Simulation summary

| formula | system | method | remark | net spin on the atom (in its Voronoi cell) [electrons] |
|---|---|---|---|---|
| silicon-I | interstitial Rh (Rh_{i}), charge 0, spin 1/2, about C2v symmetry, nucleus: Si with 4 Si at 2.36 Å, 6.05 Å from the atom with the most spin, mean of 4 alike | r²SCAN on HSE06 geometries | sensitive to the k-mesh | 0.006 |